DFT results

We ran r²SCAN+D3(BJ) on S$_{2}$Se$_{4}$Sn$_{2}$Ti in P-3m1 and found that its ρ is 5.127 g cm⁻³, its average nearest-neighbor distance is 2.615 Å, its a is 3.701 Å, its unit-cell edge length c is 18.17 Å and its avg. NN distance at the Sn site (6 neighbors) is 2.677 Å.
We ran PBEsol on PtRh$_{2}$Ru in I-4m2 and found that its electron-phonon resistivity at 300 K is 8.1 micro-ohm cm.
We ran vdW-DF-C09 on Sr2SF2 in P-3m1 and found that its calculated min. direct gap is 3.671 eV.
When AgCo$_{2}$Ru in P3m1 (under 3 GPa pressure) is calculated with optB86b-vdW, the DOS within ~0.2 eV of E$_{F}$ is 0.939 states/eV per atom, the average electron speed at the Fermi level is 3.183 10⁵ m/s, the spin polarisation of the electronic states near the Fermi level is -4.26 % and the highest spin moment of any atom is 1.659 Bohr magnetons.
We ran PBEsol on KVCl6 in F-43m and found that its modulus of rigidity (Hill average) is 3.05 GPa, its E$_{Hill}$ is 8.26 GPa, its elastic stiffness constant C$_{11}$ is 11.67 GPa, its elastic stiffness constant C$_{12}$ is 8.39 GPa and its elastic stiffness constant C$_{44}$ is 4.60 GPa.
We ran vdW-DF2 on InMg$_{4}$Sn in P4/mmm and found that its DOS within ~0.2 eV of E$_{F}$ is 0.335 states/eV per atom.
We ran r²SCAN on corundum-type dimanganese trioxide in R-3c and found that its net spin moment is 1.60 μB per atom.
We ran optPBE-vdW on Be$_{2}$Br$_{3}$Cl$_{3}$Cs$_{2}$ in P1 and found that its electron effective mass m* is 0.38 m0.